Ga3NPAs (Cm) (+1% biaxial strain in the (001) plane) was studied in PET-MAD-S 1.6 (machine-learned potential), where its energy relative to the unstrained structure equals 1.909 meV/atom and its average in-plane stress (tensile positive) equals 1.721 GPa. Within GFN1-xTB (tight binding), SnSi4Ge5 (R3m) (-1.6% uniaxial strain along [0001]) is found to have an energy relative to the unstrained structure of 2.165 meV/atom and an axial stress under uniaxial loading (tensile positive) of -1.812 GPa. trigonal In2AlSb3 (P3m1) (+1% uniaxial strain along [11-20]) was studied in PET-MAD-S 1.6 (machine-learned potential), where its energy relative to the unstrained structure equals 0.625 meV/atom and its axial stress under uniaxial loading (tensile positive) equals 0.609 GPa. Within rigid-ion Morse (force field), Mg2SnSiO6 (R3) (+3% biaxial strain in the (0001) plane, other dimensions held) is found to have an energy relative to the unstrained structure of 24.74 meV/atom and an average in-plane stress (tensile positive) of 11.79 GPa. Within SevenNet-0 (machine-learned potential), tetragonal NbSi4C5 (I-4m2) (-0.5% uniaxial strain along [001]) is found to have an energy relative to the unstrained structure of 0.146 meV/atom and an axial stress under uniaxial loading (tensile positive) of -0.840 GPa. Within DFT (PBEsol), a 2D sheet of germanium monoselenide (-1% biaxial strain in its plane) is found to have an energy relative to the unstrained structure of 2.067 meV/atom and a mean in-plane 2D stress (positive = tensile) of -0.829 N/m. monoclinic ordered Ta0.5Nb0.5N (C2) (-3.6% uniaxial strain along [100], other dimensions held) was studied in PET-OMat-S (machine-learned potential), where its energy relative to the unstrained structure equals 30.51 meV/atom and its axial stress under uniaxial loading (tensile positive) equals -26.22 GPa. Within rigid-ion Morse (force field), orthorhombic ordered Sn0.25Ge0.25Si0.5O2 (Immm) (+1.5% shear strain between [001] and [100]) is found to have an energy relative to the unstrained structure of -3.507 meV/atom and a τ of -1.940 GPa.